Simulation summary

formula, system, method, remark, result
reaction Ru(C6H6)(chd)* → Ru(C6H6)* + chd* on Ru(10-15) precovered with 5.9 NH per nm², "1.69 nm² cell, chd: 1,3-cyclohexadiene", optB88-vdW//rev-vdW-DF2, "the same calculation in rev-vdW-DF2 missed its lab check on clean surfaces' barriers; the barrier may be far too high, as the path may not begin at the reactant's lowest pose; the layer rearranges into a higher form than its reference, and a lower one may exist; the search may have missed a lower arrangement of the layer; DFT didn't follow the whole path", "transition-state level on the energy profile, with the gas-phase reactant as zero -1.01 eV"
"bond-breaking step CH3CH(CH3)OH* → CH3CH(CH3)O* + H* on chlorine-precovered rhodium (111), 6.0 Cl nm⁻²", supercell area of 1.01 nm², rev-vdW-DF2, this method missed its lab check on clean surfaces' barriers; any barrier to entering the layer is left out, "transition-state level on the energy profile, with the gas-phase reactant as zero 0.27 eV"
"bond-breaking step MoOCl4* → MoOCl3* + Cl* on boron-precovered molybdenum (321), 16.2 B nm⁻²", supercell area of 1.11 nm², r2SCAN+rVV10//rev-vdW-DF2, the same calculation in rev-vdW-DF2 missed its lab check on clean surfaces' barriers; the search may have missed a lower arrangement of the layer, "transition-state level on the energy profile, with the gas-phase reactant as zero -4.00 eV; difference in gas-referenced transition-state energy between the covered and clean surfaces (covered − clean) 3.54 eV"
reaction Ir(CH2CHCHCH2)(Cp)* → Ir(Cp)* + CH2CHCHCH2* on Ir(211) precovered with 7.7 O per nm², supercell area of 1.82 nm², RPBE//rev-vdW-DF2, -, "transition-state level on the energy profile, with the gas-phase reactant as zero 1.47 eV; difference in gas-referenced transition-state energy between the covered and clean surfaces (covered − clean) 3.16 eV"
the reaction SiH3N(CH3)2* → N(CH3)2* + SiH3* on Ni-terminated δ-Ni2Si(100) (axes b < a < c) precovered with 22.9 Ni per nm², 1.05 nm² cell, RPBE//rev-vdW-DF2, -, "transition-state level on the energy profile, with the gas-phase reactant as zero 0.39 eV; difference in gas-referenced transition-state energy between the covered and clean surfaces (covered − clean) 0.48 eV"
reaction Ni(dmap)2* → Ni(dmap)* + dmap* on Ni/Si-terminated NiSi(111) precovered with 3.9 CH3 per nm², "1.54 nm² cell, dmap: 1-dimethylamino-2-propoxide", optB88-vdW//rev-vdW-DF2, "the same calculation in rev-vdW-DF2 missed its lab check on clean surfaces' barriers; the barrier may be far too high, as the path may not begin at the reactant's lowest pose; the saddle has no imaginary mode on a rigid slab; the layer rearranges into a higher form than its reference, and a lower one may exist; DFT didn't follow the whole path", "transition-state level on the energy profile, with the gas-phase reactant as zero -0.84 eV"
elementary step SiCl4* → SiCl3* + Cl* on the EtCp-precovered (3.4 per nm²) Si-terminated CoSi2(111) surface, supercell area of 1.49 nm², RPBE//rev-vdW-DF2, "the layer has a lower arrangement that the search missed; the barrier may be too low, as DFT didn't follow the whole path", "transition-state level on the energy profile, with the gas-phase reactant as zero 2.77 eV"
decomposition of Al(Me-amd)I2* to AlI2* + Me-amd* on the Al-terminated (100) face of NiAl, "Me-amd: N,N'-dimethylacetamidinate", rev-vdW-DF2, "this method missed its lab check; the surface itself rearranges; only an estimate, as no saddle converged; further bonds break past the saddle", "transition-state level on the energy profile, with the gas-phase reactant as zero -2.64 eV"
the reaction Al(N(CH3)2)3* → Al(N(CH3)2)2* + N(CH3)2* on Al-terminated RuAl(100) precovered with 16.1 O per nm², 1.61 nm² cell, rev-vdW-DF2, "this method missed its lab check on clean surfaces' barriers; the surface itself rearranges; counts from the reactant's rearranged layer; the top may be too high, as its layer is in a higher form than the reactant's; may include a further rebuilding of the surface; any barrier to entering the layer is left out; only an estimate, as no saddle converged", "transition-state level on the energy profile, with the gas-phase reactant as zero -1.70 eV"
dissociation of SiBr2* into SiBr* and Br* on the Si-terminated NbSi2(10-12) surface precovered with 15.6 Si atoms/nm², supercell area of 1.53 nm², rev-vdW-DF2, this method missed its lab check on clean surfaces' barriers; the layer has a lower arrangement that the search missed; the surface itself rearranges; the layer is metastable, "transition-state level on the energy profile, with the gas-phase reactant as zero -2.18 eV; difference in gas-referenced transition-state energy between the covered and clean surfaces (covered − clean) -0.13 eV"
reaction ScCp2Cl* → ScCpCl* + (Cp)* on Al/Sc-terminated Al3Sc(111) precovered with 10.3 Sc per nm², supercell area of 2.03 nm², RPBE//rev-vdW-DF2, the program warned about an electronic state; DFT didn't follow the whole path, "transition-state level on the energy profile, with the gas-phase reactant as zero -0.66 eV"